Computed values

harmonic transition-state theory on rev-vdW-DF2 predicts that the elementary step SiCl2CH3* + * → SiClCH3* + Cl* on tetragonal MoSi2(112) with Si termination (remark: this method missed its lab check on barriers; no saddle, as the path falls straight to the products) has a log10 k_fwd (s⁻¹) at 200 °C of 8.3, a log10 k_fwd (s⁻¹) at 300 °C of 9.0, a log10 k_fwd (s⁻¹) at 400 °C of 9.4 and a log10 of the reverse rate coefficient in s⁻¹ per surface site at 300 °C, for unit coverages of the reacting species of 6.5.
harmonic transition-state theory on rev-vdW-DF2 gives the reaction Ir(EtCp)(cod)* → Ir(cyclo[CCH2CH2CHCHCH2CH2CH])(EtCp)* + H* on Ir(111) precovered with 5.0 O per nm² (1.61 nm² cell, cod: 1,5-cyclooctadiene) (remark: this method missed its lab check on clean surfaces' barriers; the barrier may be too high, as the path starts above the reactants' lowest state; may be too fast, as any rise to the separated fragments isn't counted) a log10 k_fwd (s⁻¹) at 200 °C of 4.8, a log10 k_fwd (s⁻¹) at 300 °C of 6.2 and a log10 k_fwd (s⁻¹) at 400 °C of 7.3.
harmonic transition-state theory on optB88-vdW//rev-vdW-DF2 gives the reaction MoF3* → MoF2* + F* on Mo(110) (remark: the same calculation in rev-vdW-DF2 missed its lab check on barriers) a log10 k_fwd (s⁻¹) at 200 °C of 9.2, a log10 k_fwd (s⁻¹) at 300 °C of 9.8, a log10 k_fwd (s⁻¹) at 400 °C of 10.3 and a log10 of the reverse rate coefficient in s⁻¹ per surface site at 300 °C, for unit coverages of the reacting species of 5.7.
harmonic transition-state theory on rev-vdW-DF2 predicts that surface decomposition of CHNH* to HCN* + H* on the Si termination of TaSi2(10-12) (remark: this method missed its lab check on barriers; the surface itself rearranges) has a log10 k_fwd (s⁻¹) at 200 °C of 3.6, a log10 k_fwd (s⁻¹) at 300 °C of 5.3, a log10 k_fwd (s⁻¹) at 400 °C of 6.5 and a log10 of the reverse rate coefficient in s⁻¹ per surface site at 300 °C, for unit coverages of the reacting species of 3.7.
harmonic transition-state theory on rev-vdW-DF2 gives the reaction Ru(acac)2(CO)2* → Ru(acac)2(CO)* + CO* on Ru(0001) (acac: acetylacetonate) (remark: this method missed its lab check on barriers) a log10 k_fwd (s⁻¹) at 200 °C of 11.3, a log10 k_fwd (s⁻¹) at 300 °C of 11.6, a log10 k_fwd (s⁻¹) at 400 °C of 11.8, a log10 of the reverse rate coefficient in s⁻¹ per surface site at 300 °C, for unit coverages of the reacting species of -1.9 and a common logarithm of the reaction probability per molecule striking the surface from the gas at 300 °C of 0.0.
harmonic transition-state theory on r2SCAN+rVV10//rev-vdW-DF2 predicts that surface decomposition of SiH3Br* to SiH3* + Br* on the Si termination of Mo3Si(110) (remark: the same calculation in rev-vdW-DF2 missed its lab check on barriers; it probably has a faster way to split) has a log10 k_fwd (s⁻¹) at 200 °C of 11.2, a log10 k_fwd (s⁻¹) at 300 °C of 11.4, a log10 k_fwd (s⁻¹) at 400 °C of 11.6, a log10 of the reverse rate coefficient in s⁻¹ per surface site at 300 °C, for unit coverages of the reacting species of 10.3 and a common logarithm of the reaction probability per molecule striking the surface from the gas at 300 °C of 0.0.
harmonic transition-state theory on r2SCAN+rVV10//rev-vdW-DF2 gives the reaction AlCl* + H* → Al* + HCl* on Rh(111) (remark: the same calculation in rev-vdW-DF2 missed its lab check on barriers; the slab's lower magnetic state isn't used) a log10(k_f/s⁻¹) at 200 °C, per site at unit coverages of -9.8, a log10(k_f/s⁻¹) at 300 °C, per site at unit coverages of -5.6, a log10(k_f/s⁻¹) at 400 °C, per site at unit coverages of -2.6 and a log10 of the reverse rate coefficient in s⁻¹ per surface site at 300 °C, for unit coverages of the reacting species of 12.7.
harmonic transition-state theory on RPBE//rev-vdW-DF2 gives CCNC(ads) → C2(ads) + CN(ads) on mixed-terminated (Al/Co) CoAl(110) a log10 k_fwd (s⁻¹) at 200 °C of 3.4, a log10 k_fwd (s⁻¹) at 300 °C of 5.0 and a log10 k_fwd (s⁻¹) at 400 °C of 6.1.
harmonic transition-state theory on rev-vdW-DF2 predicts that the reaction Al(acac)(CH3)* → Al(acac)* + CH3* on Al/Ni-terminated NiAl(110) (acac: acetylacetonate) (remark: this method missed its lab check on barriers) has a log10 k_fwd (s⁻¹) at 200 °C of 2.9, a log10 k_fwd (s⁻¹) at 300 °C of 4.5, a log10 k_fwd (s⁻¹) at 400 °C of 5.7 and a log10 of the reverse rate coefficient in s⁻¹ per surface site at 300 °C, for unit coverages of the reacting species of 10.3.
harmonic transition-state theory on RPBE//rev-vdW-DF2 gives the surface dissociation step CHNH* + * → CNH* + H* on Al/Rh-terminated RhAl(110) a log10 k_fwd (s⁻¹) at 200 °C of 2.8, a log10 k_fwd (s⁻¹) at 300 °C of 4.7, a log10 k_fwd (s⁻¹) at 400 °C of 6.1 and a log10 of the reverse rate coefficient in s⁻¹ per surface site at 300 °C, for unit coverages of the reacting species of -0.3.
harmonic transition-state theory on r2SCAN+rVV10//rev-vdW-DF2 predicts that the reaction CH3Br* → CH3* + Br* on Si-terminated C49-TiSi2(021) (axes a < c < b) (remark: the same calculation in rev-vdW-DF2 missed its lab check on barriers) has a log10 k_fwd (s⁻¹) at 200 °C of 6.7, a log10 k_fwd (s⁻¹) at 300 °C of 7.9, a log10 k_fwd (s⁻¹) at 400 °C of 8.7, a log10 of the reverse rate coefficient in s⁻¹ per surface site at 300 °C, for unit coverages of the reacting species of -13.4 and a common logarithm of the reaction probability per molecule striking the surface from the gas at 300 °C of -4.4.
harmonic transition-state theory on rev-vdW-DF2 predicts that the reaction Ru(chd)(CO)2* → Ru(CO)2* + chd* on Al-terminated RuAl(100) (chd: 1,3-cyclohexadiene) (remark: this method missed its lab check on barriers; no saddle was found on the path) has a log10 k_fwd (s⁻¹) at 200 °C of 6.3, a log10 k_fwd (s⁻¹) at 300 °C of 7.7, a log10 k_fwd (s⁻¹) at 400 °C of 8.7 and a log10 of the reverse rate coefficient in s⁻¹ per surface site at 300 °C, for unit coverages of the reacting species of 4.6.
harmonic transition-state theory on r2SCAN+rVV10//rev-vdW-DF2 gives Ti(CH3)Br3* + H* → TiBr3* + CH4* on Al-terminated Al3Ti(110) (remark: the same calculation in rev-vdW-DF2 missed its lab check on barriers) a log10(k_f/s⁻¹) at 200 °C, per site at unit coverages of 3.0, a log10(k_f/s⁻¹) at 300 °C, per site at unit coverages of 4.9 and a log10(k_f/s⁻¹) at 400 °C, per site at unit coverages of 6.2.
harmonic transition-state theory on optB88-vdW//rev-vdW-DF2 predicts that the reaction NO* → N* + O* on Si-terminated CoSi2(111) (remark: the same calculation in rev-vdW-DF2 missed its lab check on barriers) has a log10 k_fwd (s⁻¹) at 200 °C of 8.5, a log10 k_fwd (s⁻¹) at 300 °C of 9.3 and a log10 k_fwd (s⁻¹) at 400 °C of 9.9.
harmonic transition-state theory on r2SCAN+rVV10//rev-vdW-DF2 predicts that the reaction CoO(Cp)* → CoO* + (Cp)* on Co(0001) (remark: the same calculation in rev-vdW-DF2 missed its lab check on barriers; the saddle has no imaginary mode on a rigid slab; its magnetic state may differ from rev-vdW-DF2's; the barrier may be far too high, as the path may not begin at the reactant's lowest pose) has a log10 k_fwd (s⁻¹) at 200 °C of 6.2, a log10 k_fwd (s⁻¹) at 300 °C of 7.4, a log10 k_fwd (s⁻¹) at 400 °C of 8.2 and a log10 of the reverse rate coefficient in s⁻¹ per surface site at 300 °C, for unit coverages of the reacting species of 8.1.
harmonic transition-state theory on optB88-vdW//rev-vdW-DF2 predicts that the reaction AlH2(CH3O)* → AlH(CH3O)* + H* on Al-terminated Al3Ta(110) (remark: the same calculation in rev-vdW-DF2 missed its lab check on barriers) has a log10 k_fwd (s⁻¹) at 200 °C of 6.4, a log10 k_fwd (s⁻¹) at 300 °C of 7.7, a log10 k_fwd (s⁻¹) at 400 °C of 8.7 and a common logarithm of the reaction probability per molecule striking the surface from the gas at 300 °C of 0.0.
harmonic transition-state theory on rev-vdW-DF2 predicts that the Sc(CH3)I2 + H → ScI2 + CH4 reaction with all species adsorbed on Al/Sc-terminated Al3Sc(111) (remark: this method missed its lab check on barriers; the saddle is only one stage's, and another may be higher; DFT didn't follow the whole path) has a log10(k_f/s⁻¹) at 200 °C, per site at unit coverages of 4.3, a log10(k_f/s⁻¹) at 300 °C, per site at unit coverages of 5.9, a log10(k_f/s⁻¹) at 400 °C, per site at unit coverages of 7.0 and a log10 of the reverse rate coefficient in s⁻¹ per surface site at 300 °C, for unit coverages of the reacting species of 6.4.
harmonic transition-state theory on RPBE//rev-vdW-DF2 gives COH(ads) → CO(ads) + H(ads) on NiSi(010) (Ni/Si termination, b < a < c) a log10 k_fwd (s⁻¹) at 200 °C of 7.5, a log10 k_fwd (s⁻¹) at 300 °C of 8.4, a log10 k_fwd (s⁻¹) at 400 °C of 9.0 and a log10 of the reverse rate coefficient in s⁻¹ per surface site at 300 °C, for unit coverages of the reacting species of -0.5.
harmonic transition-state theory on optB88-vdW//rev-vdW-DF2 predicts that the decomposition of adsorbed Ta(NH2)Br3 to adsorbed Ta(NH2)Br2 and adsorbed Br on the nitrogen-terminated (10-11) face of ε-TaN (remark: the same calculation in rev-vdW-DF2 missed its lab check on barriers; no saddle, as the path falls straight to the products) has a log10 k_fwd (s⁻¹) at 200 °C of 12.7, a log10 k_fwd (s⁻¹) at 300 °C of 12.7, a log10 k_fwd (s⁻¹) at 400 °C of 12.6 and a log10 of the reverse rate coefficient in s⁻¹ per surface site at 300 °C, for unit coverages of the reacting species of 6.8.
harmonic transition-state theory on optB88-vdW//rev-vdW-DF2 gives the reaction CH2CHCHNC* → CH2CHCH* + CN* on Ni-terminated δ-Ni2Si(100) (axes b < a < c) (remark: the same calculation in rev-vdW-DF2 missed its lab check on barriers) a log10 k_fwd (s⁻¹) at 200 °C of 1.6, a log10 k_fwd (s⁻¹) at 300 °C of 3.6, a log10 k_fwd (s⁻¹) at 400 °C of 5.0 and a log10 of the reverse rate coefficient in s⁻¹ per surface site at 300 °C, for unit coverages of the reacting species of 2.7.